First-principles data

Crystal; System; Functional; Remark; Zn 2p chemical shift in binding energy, referenced to the average of all Zn sites in the defect-free film [eV]
amorphous gallium-zinc oxide (1:1 Ga:Zn); "Zn atom (with a share of the trapped electrons; neighbours O at 1.92, 2.04 and 2.14 Å; nearest metal Ga at 2.35 Å; 2.36 Å from the defect) at an O vacancy holding one H (charge -1; as H on metal; the missing O was bonded to 2 Ga and 1 Zn; nearest metals Ga at 1.8 Å, Ga at 1.8 Å, Zn at 2.4 Å, Zn at 3.0 Å and Zn at 3.3 Å)"; LAK ΔSCF on r2SCAN geometries; "not checked against measurements; a learned potential made the glass; metals trap two of the electrons; without the cell's charged background, about 0.2 eV higher per unit of positive charge"; -0.09